Crystal, Symmetry, Case, Theory, Density of states within about 0.4 eV of the Fermi energy [states/eV per atom]
NbSn3S8, -, "neutral Sn vacancy (site 2 of 2) in a sheet, periodic cell with 36 atoms", vdW-DF-cx, 0.295
Sc2AsSe, P63/mmc, "Mo replacing Sc, substituted fraction x = 1/16", DFT-r2SCAN, 0.388
Pt2AuZn6, C2/m, "Ag replacing Zn (next to 3 Au, 4 Pt and 5 Zn), substituted fraction x = 1/24", GAM, 0.272
Zr3CuAl3Si2, P31m, "In substituting for Al, 1 in 9", DFT-r2SCAN, 0.370